According to PBE, C replacing N (C_N) (next to 3 Al and 3 Sc) in AlSc2N3 (P-3m1) (1-in-12 replacement) has a calculated largest gap near EF of 0.210 eV and a calculated energy gap between occupied and unoccupied states of 0.000 eV.
According to PBE, PdCdO2 (Pmna) (remark: doubtful) has a harmonic mean of the directional hole effective masses of 1.185 m0.
At the r2SCAN level, the (10-10) surface of TiWC2 (R-3m) (5.3 Å thick film) shows a work function of 4.5 eV.
According to PBE, the (11-20) surface of AlAg (P-6m2) (7.4 Å thick film) (remark: doubtful) has a density of states within about 0.2 eV of the Fermi energy of 0.311 states/eV per atom.
According to PBEsol, a thin film exposing the (0001) face of Co (roughly 10 Å in thickness, outermost Co sites occupied by Cu) has a density of states within about 0.2 eV of the Fermi energy of 0.806 states/eV per atom, a degree of spin polarisation around EF of -57.55 % and a highest spin moment of any atom of 1.647 Bohr magnetons.
At the PBE level, SnPbCs2Br6 (P4/mmm) shows a V/N of 42 Å³ per atom.
According to WC, the (110) surface of Nb3Ta (Fm-3m) (11.7 Å thick film) has a density of states within about 0.2 eV of the Fermi energy of 1.438 states/eV per atom.
According to r2SCAN+D3(BJ), a 2D sheet of Mo3S4SeTe (Cm) (number of layers: 2) has a mean nearest-neighbor separation of 2.445 Å, a thickness between the outermost atoms of 10.21 Å and an average interlayer distance d of 6.518 Å.